Simulation summary

| Compound | Space group | System | Functional | Computed band-gap energy [eV] |
|---|---|---|---|---|
| BaAg2O2 | I41/amd | - | HSE06 | 3.1 |
| trigonal As2Se5Sn2 | P-3m1, No. 164 | P-3m1-ordered, unlike-pair fraction 14% | HSE06 | 0.0 |
| monoclinic NbSe3TeZr | Pm, No. 6 | (001)-plane biaxial strain: +1.5% | HSE06 | 0.0 |
| orthorhombic As3Ge2Li | Imm2, No. 44 | - | LDA | 0.0 |
| cubic Cu2LaMg | Fm-3m, No. 225 | - | HSE06 | 0.0 |
| trigonal MoPd2Ti3 | P-3m1, No. 164 | P = 4 GPa | BEEF-vdW | 0.0 |
| trigonal AsO6SbSr | P312, No. 149 | shear strain of +1.5% between the [1-100] and [0001] directions | r2SCAN | 3.8 |
| orthorhombic Au5CaSi2 | Immm, No. 71 | ε_[010] = +1%, uniaxial | LDA | 0.0 |
| tetragonal F4In2Pb | I4/mmm, No. 139 | - | HSE06 | 1.8 |
| monoclinic LuSe4Ta | P2/c, No. 13 | P = 0.5 GPa | AM05 | 0.5 |
| monoclinic HgPb4Te5 | C2/m, No. 12 | - | HSE06 | 0.3 |
| tetragonal Te2Zr3 | I4/mmm, No. 139 | (001)-plane biaxial strain: -1.5% | MS-PBEl | 0.0 |